Calculated properties

## N dopant at the O site of amorphous Ga-Zn-O with cation ratio Ga:Zn = 5:1, at an O site with original Ga–O bond lengths of 1.83, 1.86 and 1.93 Å
r²SCAN results
remark: a learned potential made the glass; not checked against measurements, and a related check on crystals missed; one site in one model; includes a lasting rearrangement of the glass
charge-state transition level (-1/+1) referenced to the VBM: 0.93 eV

## Tm-substituted polar orthorhombic ZrO2 with Tm on 18.8% of cation sites and 4.69% of the O sites vacant to compensate it, zero external stress, one Zr26Tm6O61 SQS supercell, one domain, index 1 for the long axis and 3 for the polar axis, pointing along P relative to fluorite
GGA-PBEsol results
remark: not checked against measurements; the polar phase is strongly distorted; functionals disagree widely
piezoelectric strain coefficient d33: 1.2 pm/V
effective thin-film piezoelectric constant d33,f, clamped in plane, along c: 0.82 pm/V

## the gas-phase dissociation CH2CHO → CH2=C=O + H, parent molecule: vinoxy radical
CCSD(T)//ωB97X-D3(BJ) results
remark: not checked against measurements
BDE(0 K): 1.52 eV

## 4 ML MoSe2 film with an AbA-CaC-AbA-BcB stacking pattern, stacking order: bottom → top, anions: uppercase
HSE06 on r²SCAN+rVV10 geometries results
remark: not checked against measurements
calculated band gap: 1.55 eV

## N-covered Al(110) at a coverage of 13.3 N atoms/nm², starting from the clean surface, A = 0.90 nm² per surface cell
r²SCAN+rVV10 results
remark: a rebuilt layer, which a real surface needn't reach
initial-state mean Bader charge of the surface aluminum atoms that go on to bond 3 added N: -0.07 e
final-state mean Bader charge of surface aluminum bonded to 3 added N: 2.38 e
average initial length of the Al–Al back bonds left unbroken by the modification, for surface Al atoms that bond to 3 added N: 2.793 Å
mean bond distance from surface Al carrying 3 added N to its back-bonded Al neighbours, intact bonds, after modification: 3.006 Å

## clean Cu(111) surface, Br atom (in Br2Sn; bonded to Sn, and to 3 Cu of the surface; one of 2 alike) of reacted SnBr4 (split into Br2Sn (on Cu) and 2 × Br (on Cu)), surface coverage 1.14 nm⁻²
RPBE ΔSCF on r²SCAN+rVV10 geometries results
remark: not checked against measurements; other products may be lower
ΔE_B(Br 3d5/2) relative to Sn-bonded Br in SnBr4 gas with the surface's pre-adsorption work function added: -2.54 eV

## scandium-doped GaN, hexagonal BN-like polymorph with planarity enforced, 41.7% cation-site doping, on a wurtzite-phase (0001) template at +3% epitaxial strain, single quasirandom Ga28Sc20N48 supercell
LDA results
remark: not checked against measurements
unit-cell parameter a: 3.402 Å
cell length c: 4.538 Å

## P21/c HfO2 co-doped with 3.12% Ta on the cation sublattice and 1.56% N on the anion sublattice, stress-free, Hf31TaO63N SQS supercell, one configuration
HSE results
remark: not checked against measurements
calculated band gap (counting any defect levels): 5.16 eV

## gas-phase dissociative electron attachment e⁻ + InBr3(OMe2) → InBr2(OMe2)⁻ + Br
B2GP-PLYP-D3(BJ)//ωB97X-D3(BJ) results
remark: not checked against measurements
thermochemical reaction threshold ΔE(0 K): 0.51 eV

## gas-phase ligand exchange Mo(CH2CHCH2)Cp(CO)2 + Zn(C2H5)2 → Mo(C2H5)Cp(CO)2 + Zn(CH2CHCH2)(C2H5)
ωB97X-D3(BJ) results
molar reaction entropy Δ_rS at T = 298 K and p = 1 bar: 21.3 J/(mol K)
ΣZPE(products) − ΣZPE(reactants): -5.2 kJ mol⁻¹

## wurtzite AlN with 4.17% Lu on the cation sublattice, unstressed single-domain crystal, disorder represented by a single Al46Lu2N48 quasirandom cell
r²SCAN+rVV10 results
remark: not checked against measurements
piezoelectric stress coefficient e33: 1.58 C/m²
piezoelectric stress coefficient e31: -0.62 C/m²
piezoelectric stress coefficient e15: -0.32 C/m²
effective thin-film piezoelectric coefficient e31,f: -1.11 C/m²

## amorphous oxide with a metal composition of In:Ga:Zn = 4:2:3, Ga atom (bonded to 4 O; 3.36 Å from the defect) at an O vacancy holding one H (charge -1; as H on metal; the missing O was bonded to 3 In; nearest metals In at 1.4 Å, In at 2.1 Å, In at 2.3 Å, Zn at 2.9 Å and Zn at 3.3 Å)
r²SCAN results
remark: such values missed their lab check; a learned potential made the glass; it may ionize in a larger cell; metals trap two of the electrons, and in HSE06 such forms are almost never as stable as charge +1
C_Q(⁷¹Ga): 15.7 MHz
quadrupolar asymmetry parameter η_Q: 0.20

## H-containing amorphous SiBCN (8 at.% H, simulated as Si28B24N54C8H10), reaction B-N + NH3 → B-NH2 + H-N of one molecule with one B-N bond, one representative 1.58 Å bond forming angles of 103°, 106° and 136° at N, with 3 N ligands on the attacked B and 3 B and 1 Si on the leaving N
r²SCAN+rVV10 results
remark: the glass is a bond-switching model; other bonds change too; this glass's gap and easiest reactions may be those of defects
ZPE(pre-reaction complex) − ZPE(free molecule) − ZPE(empty glass): 0.17 eV
zero-point contribution to the energy of reaction (referenced to the isolated molecule and pristine glass): 0.23 eV

## isolated neutral Mg–Cs diatomic system, lowest state found, referenced to the free atoms
scalar-relativistic MP2 results
remark: not checked against measurements
interaction potential at an internuclear distance of 3 Å: 0.799 eV
interaction potential at an internuclear distance of 3.25 Å: 0.423 eV
interaction potential at an internuclear distance of 3.5 Å: 0.203 eV
interaction potential at an internuclear distance of 3.75 Å: 0.083 eV

## tantalum mononitride [P-6m2], freestanding 2.16 nm (0001) film, 15-atomic-layer slab with two Ta-terminated surfaces
r²SCAN results
remark: magnetic here, unlike the bulk, perhaps spuriously; functionals differ widely on its moments; another spin state competes
density of states at the Fermi level: 0.175 states/(eV atom)

## Ba-substituted polar orthorhombic HfO2 with Ba on 3.12% of cation sites and 1.56% of the O sites vacant to compensate it, polar-phase (001) in-plane lattice, ε_∥ = +2%, this phase in its lowest-energy epitaxial orientation, single quasirandom Hf31BaO63 supercell
GGA-PBEsol results
remark: not checked against measurements
shortest cell edge in the pseudocubic setting: 4.968 Å
b_pc (a_pc ≤ b_pc ≤ c_pc): 5.121 Å
longest pseudocubic axis: 5.354 Å

## gaseous HfEtCl3, name: trichloro(ethyl)hafnium
r²SCAN-D4//ωB97X-D3(BJ) results
remark: not checked against measurements
VIE: 9.64 eV
adiabatic ionization energy (AIE): 8.83 eV
electron affinity at the fixed neutral geometry: 0.27 eV
AEA: 0.74 eV
first VDE of the corresponding monoanion: 1.83 eV

## vitreous Si4O5N2, reaction Si-N + NH3 → Si-NH2 + H-N of one molecule with one Si-N bond, averaged over 3 representative bonds
r²SCAN+rVV10 results
remark: barely checked against measurements; a learned potential made the glass; probably about 0.2 eV too low, to judge by coupled cluster on molecules; at some sites the attacked bond doesn't fully break; at some sites a higher saddle may lie on the way; at some sites it includes the molecule's move from another atom, where it may react more easily
energy barrier relative to the most stable pre-reaction complex at the bond: 2.15 eV

## reduced-density amorphous InGaZnO4 (ρ = 4.75 g cm⁻³), In atom (bonded to 5 O; to 6 O without the defect; 2.94 Å from the defect) at interstitial H (charge -1; as a hydroxyl; nearest metals Zn at 2.4 Å, In at 2.7 Å, In at 2.8 Å, Zn at 2.9 Å and In at 2.9 Å)
LAK on r²SCAN geometries results
remark: such values missed their lab check, which had only other elements; a learned potential made the glass; metals trap two of the electrons, and in HSE06 such forms are almost never as stable as charge +1; includes a lasting rearrangement of the glass; the sign means little, as η is near 1
nuclear quadrupole interaction constant C_Q(¹¹⁵In): -84 MHz

## bixbyite In2O3 [Ia-3], F on O's site next to interstitial F, in its lowest form at each charge
HSE results
remark: the supercell may bias an open shell's anisotropy; not checked against measurements
min. slope of formation energy vs. (001) biaxial tensile strain across orientational variants of the defect, q = +1, E_F = VBM: -128 meV/%
max. slope of formation energy vs. (001) biaxial tensile strain across orientational variants of the defect, q = +1, E_F = VBM: -87 meV/%
strain derivative of the defect formation energy for uniaxial stress along [110] (tensile strain positive), charge state +1, E_F at the VBM, minimum over defect orientations: -85 meV/%
maximum strain derivative of the defect formation energy over orientations, uniaxial tension along [110], charge state +1, Fermi level at the VBM: -1 meV/%

## BeO [P63mc], slip by 1/3[1-100] on (0001), in the glide set
PBEsol on r²SCAN geometries results
remark: not checked against measurements
γ_usf with in-plane atomic positions held fixed and relaxation along the plane normal: 1718 mJ/m²
generalized stacking fault energy (GSFE) at the end of the slip path, relaxed only normal to the fault plane: 70.1 mJ/m²

## the gas-phase reaction Ni(EtCp)2 → Ni(EtCp)(CH3) + cyclo[C(CH2)CHCHCHCH]
RPBE//PBE0-D3(BJ) results
remark: the same calculation in ωB97M-V missed its lab check on main-group barriers; a bond opens before this saddle, over an unknown barrier
transition-state enthalpy relative to reactants at 298 K, one step: 232.9 kJ mol⁻¹

## Al0.75Sc0.25N (wurtzite), O content 6.25% of anion sites, compensating cation vacancies 2.08% of cation sites, (0001) thin film under 0% biaxial strain, one quasirandom Al35Sc12N45O3 supercell
HSE06 on r²SCAN+rVV10 geometries results
remark: this method missed its lab check
calculated band gap (counting any defect levels): 4.62 eV

## isolated neutral Mn–Kr diatomic system, lowest-energy state found, classical scattering from the repulsive branch, Kr incident on Mn at rest, as a function of laboratory energy
scalar-relativistic r²SCAN results
remark: not checked against measurements
nuclear stopping power per unit atomic number density at 253 eV: 477 eV Å²
nuclear stopping power per unit atomic number density at 758 eV: 875 eV Å²
nuclear stopping power per unit atomic number density at 2525 eV: 1550 eV Å²
nuclear stopping power per unit atomic number density at 7576 eV: 2310 eV Å²

## (2×1) Si0.5Ge0.5(100) with one hydrogen atom chemisorbed on each atom of the surface dimers, etch step (*Ge)2Si(OH)2 + H2O(g) + H2O(g) → (*Ge)Si(OH)3 + *GeH + H2O(g) (H2O breaking the Si-Ge back bond, with a second H2O as the proton's relay; once the site has reacted with 1 H2O), Si site with initial bond lengths Si-O 1.64, 1.65 Å and Si-Ge 2.38, 2.39 Å, breaking the 2.38 Å bond, 1.22 nm² cell
r²SCAN+rVV10 results
remark: not checked against measurements; one random arrangement of the alloy
E(slab with both reactants co-adsorbed) − E(slab) − ΣE(isolated molecules): -1.10 eV
overall reaction energy (isolated reactants to isolated products): -0.77 eV
energy of reaction from infinitely separated reactants to surface-bound products prior to desorption: -1.07 eV
E_des of the gaseous product: 0.30 eV

## gallium(III) nitride, N_i-Al_Ga associate, charge 0, spin 1/2, about C1 symmetry, nucleus: Ga with 4 N at 1.89 to 1.94 Å, 2.78 Å from the atom with the most spin
DD-PBE0 on HSE06 geometries results
⁶⁹Ga quadrupole coupling constant: 14.7 MHz
local spin population from Voronoi analysis: 0.019 electrons

## Ga(OAc)2⁺ + OAc⁻ channel in the electron-impact ion-pair dissociation of gas-phase Ga(OAc)3
r²SCAN-D4//ωB97X-D3(BJ) results
remark: not checked against measurements
thermochemical reaction threshold ΔE(0 K): 7.90 eV

## wurtzite AlN with Sc on 41.7% of the cation sites, (0001) film at 0% biaxial strain, one quasi-random Al28Sc20N48 cell, single domain
LDA results
remark: not checked against measurements; functionals disagree widely
piezoelectric stress coefficient e33: 3.53 C/m²

## bare Ru(0001), reaction benzotriazole → C6H5N3* (with its ring open), 1.01 nm² cell
optB88-vdW//r²SCAN+rVV10 results
remark: not checked against measurements
energy of the adsorbed products relative to the separated reactants, with surface annealing: -3.76 eV

## H3PO4-assisted hydrolysis of the Si–O bond in the SiO2 cluster model SiF3-OSi(OH)3 in aqueous solution, 3 additional explicit H₂O, etchant at 1 mol L⁻¹, associative reaction path
ωB97M-V/SMD//B3LYP-D4 results
remark: this method missed its lab check; no saddle was found, so a constrained structure stands in for it
ΔG of TS1 for Si-O bond formation at 25 °C with respect to the separate reactants: 18.6 kJ mol⁻¹

## gaseous ReOCl3, name: trichlorooxorhenium
binary-encounter-Bethe (BEB) theory on Hartree-Fock orbitals with an ωB97M-V threshold results
remark: not checked against measurements; Hartree-Fock's electronic state may differ from DFT's
σ_max (total electron-impact ionization): 13.9 Å²
electron energy at the peak of the ionisation cross section: 78 eV

## alpha-aluminium oxide, O_i-O_i associate, lowest-energy configuration for each charge state
r²SCAN results
remark: the supercell may bias an open shell's anisotropy; not checked against measurements
lowest principal value of the elastic dipole tensor for q = +2, E_F = E_VBM (positive = expansive): 27.0 eV
intermediate principal value of the elastic dipole tensor (positive = expansive) for charge state +2, Fermi level at the VBM: 34.4 eV
maximum eigenvalue of the elastic dipole tensor P_ij for q = +2 and E_F = E_VBM (positive = expansive): 48.1 eV